According to rev-vdW-DF2, a neutral tellurium-on-bismuth antisite defect (site 1 of 3) in Ge2Bi3SbTe8 [P1] (28-atom cell, from the pure elements) (remark: doubtful: it includes the strain energy of another functional's geometry) has a formation enthalpy of 1.21 eV.
At the r²SCAN level, a neutral germanium vacancy defect (4-fold site) in PtLaGe2 [P2_1/m] (32-atom cell, from the pure elements) shows a formation enthalpy of 1.39 eV.
According to MACE-MPA-0 (machine-learned potential), a neutral tungsten vacancy defect (site 1 of 3) in ordered Ta0.2Nb0.8W [P4/mmm] (40-atom cell, from the pure elements) has a formation enthalpy of 2.66 eV.
According to PET-OMat-S (machine-learned potential), a neutral Zn vacancy (site 2 of 2) in Mg3CdZn2S6 [R3m] (48-atom cell, from the pure elements) has a formation enthalpy of 3.70 eV.
At the HSE level, a neutral antimony vacancy defect in ordered In0.75Al0.25P0.5Sb0.5 [Fmm2] (32-atom cell, from the pure elements) (remark: doubtful: it includes the strain energy of another functional's geometry) shows a formation enthalpy of 2.35 eV.
At the LDA level, a neutral titanium-on-bismuth antisite defect in BiTi7 [I4/mmm] (32-atom cell, Bi-rich) (remark: doubtful: it includes the strain energy of another functional's geometry) shows a formation enthalpy of 1.15 eV.
According to HSE, a neutral Ti vacancy (7-fold site) in Ti5Sn4 [P63/mcm] (36-atom cell, Ti-rich) (remark: doubtful: it includes the strain energy of another functional's geometry) has a formation enthalpy of 1.43 eV.
According to LDA, a neutral silver interstitial in In2AgAuNi [P3m1] (30-atom cell, from the pure elements) (remark: doubtful: it includes the strain energy of another functional's geometry) has a formation enthalpy of 0.24 eV.
According to r2SCAN+rVV10, a neutral sulfur vacancy defect (site 3 of 5) in ordered Hf0.75Zr0.25S1.25Te0.75 [Pm] (24-atom cell, from the pure elements) (remark: doubtful: it includes the strain energy of another functional's geometry) has a formation enthalpy of 4.69 eV.
According to HSE, a neutral scandium-on-iron antisite defect in IrFe3Sc2 [R-3m] (24-atom cell, from the pure elements) (remark: doubtful: it includes the strain energy of another functional's geometry) has a formation enthalpy of 1.38 eV.
At the r²SCAN level, a neutral antimony-on-hafnium antisite defect in ordered CaHf0.5Zr0.5Sb2 [P2/m] (32-atom cell, from the pure elements) shows a formation enthalpy of 2.39 eV.
At the r2SCAN+SOC level, a neutral gold vacancy defect in Au3Mg2Ca3 [P6_3/mcm] (32-atom cell, from the pure elements) (remark: doubtful: it includes the strain energy of another functional's geometry) shows a formation enthalpy of 1.76 eV.
According to LDA, a neutral cesium interstitial in Hg3Cs2Se4 [C2/m] (36-atom cell, from the pure elements) (remark: doubtful: it includes the strain energy of another functional's geometry) has a formation enthalpy of -0.44 eV.
According to GGA-PBEsol, a neutral manganese-on-cobalt antisite defect (site 2 of 3) in Ga6Co5Mn [Immm] (24-atom cell, from the pure elements) (remark: doubtful) has a formation enthalpy of 0.69 eV.
According to SevenNet-l3i5 (machine-learned potential), a neutral Ag vacancy (site 2 of 7) in AuAg14Bi [Amm2] (32-atom cell, from the pure elements) has a formation enthalpy of 0.89 eV.
At the HSE level, a neutral zirconium vacancy defect (site 2 of 3) in WTaZr3C5 [Cm] (30-atom cell, from the pure elements) (remark: doubtful: it includes the strain energy of another functional's geometry) shows a formation enthalpy of 9.61 eV.